V<sub>3</sub>Mn<sub>2</sub>Co (space group No. 164)
functional: r2SCAN
rigidity modulus: 115 GPa
Young's modulus (Y): 269 GPa

CdNiO<sub>2</sub> (space group No. 166)
functional: r2SCAN
magnetic moment per atom: 0.00 μB/atom

CsCuTe<sub>4</sub> (space group No. 19), start: r²SCAN
functional: GW (G0W0 from r2SCAN)
theoretical band gap E<sub>g</sub>: 0.95 eV

Ni2Cr2Se5 (space group C2/m)
functional: r2SCAN+rVV10
largest site-resolved magnetic moment: 2.87 μB

Sr<sub>3</sub>La<sub>2</sub>Sb<sub>4</sub> (space group No. 92)
functional: HSE06
theoretical band gap E<sub>g</sub>: 0.88 eV

LiVO<sub>2</sub> (space group No. 141)
functional: r2SCAN+U
density: 4.18 g/cm3
ΔE vs. competing phases: -21 meV atom⁻¹
observed: LiVO2 (R-3m): density = 4.4 g/cm³

BiInO<sub>3</sub> (space group No. 62)
functional: r2SCAN
bulk modulus B: 148 GPa

TiFeSi (space group No. 62)
functional: PBEsol
density: 5.72 g/cm3
DOS at the Fermi level: 0.33 per eV per atom
observed: TiFeSi (ordered Fe2P-type superstructure, orthorhombic, Ima2): density = 5.51 g/cm³ (X-ray density)

La2NiSn6 (space group Amm2)
functional: PBEsol+DMFT at 600 K with a fixed double counting, paramagnetic
DMFT spectral gap in the paramagnetic state: 0.0 eV
DFT+DMFT mass enhancement factor: 1.05
DMFT-calculated electronic heat capacity coefficient per f.u.: 7.5 mJ/(mol K²)
largest single-axis instantaneous local moment from dynamical mean-field theory: 0.95 μB
largest persistent on-site moment along one axis in the paramagnetic DMFT solution: 0.04 μB

ScNbF<sub>7</sub> (space group No. 74)
functional: HSE06+D3
theoretical E<sub>g</sub>^dir: 3.02 eV
density: 3.05 g/cm3

Zn6SbAs3 (space group Ia-3), (110) surface
functional: r2SCAN+rVV10
specific surface energy: 0.53 J m-2

A15 Nb<sub>3</sub>Te
functional: r2SCAN
rigidity modulus: 92 GPa
Young's modulus (Y): 235 GPa

TlCuSiTe<sub>3</sub> (space group No. 17)
functional: r2SCAN+rVV10
rigidity modulus: 19 GPa
Young's modulus (Y): 49 GPa

LaLuMn4Ge4 (space group P4/mmm)
functional: r2SCAN
bulk modulus B: 82 GPa

Au<sub>2</sub>Se (space group No. 129)
functional: r2SCAN+rVV10
rigidity modulus: 13.3 GPa
Young's modulus (Y): 35.4 GPa

K<sub>2</sub>[B(OH)<sub>3</sub>](C<sub>4</sub>H<sub>2</sub>O<sub>4</sub>) (space group No. 19)
functional: HSE06
theoretical E<sub>g</sub>^dir: 5.33 eV

PbNi<sub>2</sub>HfO<sub>6</sub> (space group No. 146)
functional: r2SCAN+U
V/N: 11.6 Å³ per atom

KYP2O7 (space group P21/c)
functional: HSE06
theoretical band gap E<sub>g</sub>: 6.99 eV

NaCoO<sub>2</sub> (space group No. 33)
functional: HSE06
theoretical E<sub>g</sub>^dir: 3.06 eV
density: 3.54 g/cm3
ΔE vs. competing phases: 58 meV atom⁻¹

Sb<sub>2</sub>As<sub>2</sub>Te<sub>3</sub> (space group No. 166)
functional: r2SCAN+D4
density: 6.43 g/cm3
ΔE vs. competing phases: 81 meV atom⁻¹
DOS at the Fermi level: 0.07 per eV per atom

Sc<sub>4</sub>As<sub>3</sub>(110) surface (space group No. 139)
functional: r2SCAN+rVV10
WF: 3.32 eV

AsTeCl (space group No. 62)
functional: r2SCAN+rVV10
rigidity modulus: 10 GPa
Young's modulus (Y): 27 GPa

BaSnMoO<sub>6</sub> (space group No. 149)
functional: r2SCAN
E<sub>form</sub>: -2.30 eV/atom

BaLaNbO<sub>5</sub> (space group No. 143)
functional: r2SCAN
theoretical band gap E<sub>g</sub>: 3.48 eV

NiScSe (space group No. 62)
functional: r2SCAN+rVV10
remark: the magnetic order is undecided
magnetic moment per atom: 0.07 μB/atom

HfIr<sub>12</sub>In<sub>3</sub>B<sub>2</sub> (space group No. 115)
functional: the RPA on the bulk modulus (on r2SCAN's orbitals)
bulk modulus in the random-phase approximation: 270 GPa

Al<sub>4</sub>Nb<sub>3</sub>O<sub>13</sub>F (space group No. 143)
functional: r2SCAN
rigidity modulus: 104 GPa
Young's modulus (Y): 267 GPa

CuCd<sub>3</sub>O<sub>4</sub> (space group No. 115)
functional: r2SCAN+U
density: 6.79 g/cm3
ΔE vs. competing phases: 99 meV atom⁻¹

GeAs2Se5 (space group P21/c)
functional: r2SCAN+rVV10
density: 4.67 g/cm3
ΔE vs. competing phases: 6 meV atom⁻¹
E<sub>coh</sub> per atom: 3.15 eV/atom

In2SnO2 (space group P-3)
functional: r2SCAN+rVV10
V/N: 17.5 Å³ per atom

SiS2 (space group R-3m)
functional: HSE06
theoretical band gap E<sub>g</sub>: 1.94 eV

ZrWB4 (space group P6/mmm)
functional: r2SCAN
E<sub>form</sub>: -0.56 eV/atom